* cubic Y2O3 (Ia-3), vacancy of Y, on the Y site with 6 O neighbours at a mean 2.28 Å, net spin 1 μB at charge -2 and 0 μB at charge -3: DD-r2SCAN (remark: one charge is never the lowest (negative U); the host also self-traps holes; such values missed their lab check) classical (Franck-Condon) emission energy for radiative hole capture at charge -3 1.07 eV, vertical valence-band-to-defect transition energy, initial charge -2 3.82 eV
* a-InZnO (In:Zn = 1:3), O atom (bonded to 2 In and 1 Zn; 3.25 Å from the defect) at an O vacancy holding two H (charge 0; as two H on metals; the missing O was bonded to 3 In and 1 Zn; nearest metals In at 1.7 Å, Zn at 2.3 Å, In at 2.4 Å, In at 2.7 Å and In at 3.6 Å): LAK on r2SCAN geometries (remark: such values missed their lab check; a learned potential made the glass) ¹⁷O quadrupole coupling C_Q (eQV_zz/h) 4.46 MHz
* Bi at the coincidence interface of Mo(110) with Al-terminated α-Al2O3(0001), one solute atom per 0.77 nm², matched at 11:4 surface cells, rotated by 7.1°, Al2O3 strained by 2.4% and -3.9%: r²SCAN (remark: this method missed its lab check; an idealized interface, with no sites tried inside the Al2O3; the cell's two interfaces act on each other across the thin layer) Rice-Wang ΔW_sep per solute, solute retained on the cleaved Mo surface (< 0 embrittling) -3.10 eV, change in work of separation per unit area (solute on the Mo fracture surface) -0.64 J/m^2
* GaAs (F-43m) with 6.25% of the As atoms replaced by Sb (1.4×10²¹ cm⁻³), periodic array of neutral dopants, at the undoped r2SCAN lattice, no spin-orbit coupling: LAK on r2SCAN geometries (remark: not checked against measurements) shift of the valence band maximum on doping, referenced to the host atomic cores 0.089 eV, remaining spectral weight at the top of the valence band 96 %, Sb share of the VB edge 11 %, conduction-band shift ΔEc relative to the undoped crystal, aligned at the host cores 0.073 eV, Bloch character retained by the conduction band edge 91 %, Sb character of the CBM 1.6 %